Formula; Symmetry; Theory; Remark; Result
Cd4S3Te; P-43m; GGA-PBE; -; "transverse sound velocity vt of the polycrystalline aggregate 1.790 km s⁻¹; elastic-constant Debye temperature TD 196.3 K"
AuHg3OS; Pmm2; PBE+D3(BJ); doubtful; D(E) averaged from about 0.4 eV below to about 0.4 eV above EF 0.370 states/eV per atom